Computed values

According to r2SCAN, KAg₃ClF₅ in Pm has a density of 4.591 g/cm³, a mean distance to the nearest neighbour of 2.205 Å, a lattice constant a of 6.978 Å, a lattice constant b of 3.711 Å, a lattice constant c of 7.440 Å and a β of the conventional cell of 112.2 °.
According to LAK, a neutral native Cl interstitial (Clᵢ) in CsLiTeCl₆ in P312 (27-atom cell) (remark: doubtful: the cell, or its vacuum, may be too small for this result) has a net spin moment of the cell of 0.333 μB and a largest spin moment on one atom of 0.171 μB.
According to r2SCAN, intermetallic Ba₂PtPd in P2₁/m (remark: doubtful: two programs disagree under PBEsol) has a lattice constant c of 8.800 Å.
At the r²SCAN-L level, Ga substituting for Al (GaAl) (next to 6 Al and 6 Nb) in intermetallic Nb₃Al₅ in P4/mmm (1 in 20) shows a density of states within about 0.4 eV of the Fermi level of 0.432 states/eV per atom.
At the r2SCAN level, the (112̄0) surface of hafnium gallium nitride Hf₂GaN in R3m (9.5 Å film) shows a mean distance to the nearest neighbour of 2.297 Å, a distance between the film's outermost nuclei of 7.986 Å and a shortest distance between two atoms of 2.067 Å.
According to PBEsol, tau-MnAl in P4/mmm has a calculated band gap of 0.00 eV.
According to PBEsol, Mg substituting for Cu (MgCu) in CaLaCuSe₂Te in Cmcm (1 in 6) has a substitution energy of -0.21 eV.
At the HSE06 level, the (101̄0) surface of intermetallic Y₆RuGa₂ in P6̄2m (20.0 Å film) (remark: doubtful: it includes the strain energy of another functional's geometry) shows a surface energy of 1.07 J/m2.
According to r2SCAN, Mn substituting for In (MnIn) in ZB InAs (6.25% Mn) has a calculated gap between filled and empty levels of 0.000 eV.
According to TASK, the (110) surface of Ta3Ru in Fm-3m (4.5 Å film) (remark: doubtful) has a density of states within about 0.2 eV of the Fermi level of 0.701 states/eV per atom.
At the HSEsol level, the (112̄0) surface of zinc molybdenum nitride ZnMoN₂ in P6₃mc (5.8 Å film) (remark: doubtful: it includes the strain energy of another functional's geometry) shows a surface energy of 2.85 J/m2.
According to HSE06, the (110) surface of intermetallic HfTa₂Mn₃ in P4/mmm (4.3 Å film) has a net moment of 1.08 μB/atom.